Calculated properties

compound & case & method & remark & net Mo GPC at 300 °C [atoms/nm²] & net Si GPC at 300 °C [atoms/nm²] \\
\hline
thermal MoCl4/SiH3Cl ALD of MoSi2 on tetragonal MoSi2(110) with Mo/Si termination & doses: 10 Pa for 2 s then 100 Pa for 10 s, with 5 s purges & a mean-field microkinetic model on r²SCAN+rVV10//rev-vdW-DF2 (worse than guessing on published processes) & this model missed its lab check; some by-products' volatility is assumed; self-limited growth & 0.39 & 0.78 \\